DFT results

GFN1-xTB (tight binding) run on LiBi8InTe14 in P2/m, monoclinic finished: G_VRH = 20.25 GPa, E_Hill = 55.19 GPa, isotropic Poisson ratio (VRH) = 0.362
GGA-PBEsol run on In2SbCl in Pmn21, -2% uniaxial strain along [010] finished: lowest optical phonon frequency at Γ (imaginary shown as negative) = 13.77 cm^-1
AM05 run on Mn2PdZn in P4/mmm, tetragonal, (001) biaxial strain, ε∥ = +2.4%, ε⊥ = 0 (remark: not the ground state) finished: DOS within ~0.2 eV of EF = 0.649 states/eV per atom, mean magnitude of the group velocity on the Fermi surface = 4.500 10⁵ m/s, DOS spin polarization near EF = -41.62 %, highest spin moment of any atom = 3.705 μB
MACE-MPA-0+D3(BJ) (machine-learned potential) run on Ba2ZrTiO6 in Pmm2, orthorhombic, starting from the Pm structure finished: formation energy per atom = -3.38 eV per atom
MACE-MPA-0 (machine-learned potential) run on Rb2Ca2AsSb in P4mm, tetragonal finished: G_VRH = 10.96 GPa, E_Hill = 28.25 GPa, single-crystal elastic constant C11 = 43.46 GPa, single-crystal elastic constant C12 = 7.98 GPa, single-crystal elastic constant C13 = 16.34 GPa, single-crystal elastic constant C33 = 32.30 GPa
vdW-DF-cx run on ordered W0.5Mo0.5Te2 in P-6m2, hexagonal, -0.8% axial strain in the [1-100] direction finished: E_strain = 0.776 meV per atom, uniaxial stress (tension positive) = -1.139 GPa
GGA-PBEsol run on platinum(IV) sulfide (PtS2), 2D slab, lattice fixed to that of PtSe2 finished: conduction band minimum below the vacuum level = 4.83 eV
GGA-PBE run on Li2AgCl3 in Immm, orthorhombic, (100) biaxial strain, ε∥ = +2.4%, ε⊥ = 0 finished: me* = 0.44 m_e